Calculated properties

- SbAs3 (Fdd2): LDA (remark: doubtful: it includes the strain energy of another functional's geometry) mixing enthalpy (reference states: Sb and As, both in space group Imma) 11.39 meV/atom